First-principles data

rhombohedral Ir2Sr3O9 (space group R-3c, #167) by DFT-r2SCAN → magnetic moment per atom 0.00 μB/atom
MnCo7Pd24 (space group Pm-3m) by DFT-r2SCAN → magnetic moment per atom 0.85 μB/atom
La2Ga4O9 (space group Pbam) by DFT-r2SCAN → magnetic moment per atom 0.00 μB/atom
triclinic Nb2SiTe4 (space group P-1, #2) by r2SCAN+D4 → magnetic moment per atom 0.00 μB/atom
Mg2Ti5C3 (space group R-3m) by DFT-r2SCAN → magnetic moment per atom 0.00 μB/atom
rhombohedral Pt4Tm3 (space group R-3, #148) by DFT-r2SCAN (remark: 4f moments left out) → magnetic moment per atom 0.00 μB/atom
Mn3Fe5 (space group Cmmm) by DFT-r2SCAN → magnetic moment per atom 1.98 μB/atom
monoclinic NbTa2S6 (space group C2/m, #12) by r2SCAN+D4 (remark: the magnetic order is undecided) → magnetic moment per atom 0.00 μB/atom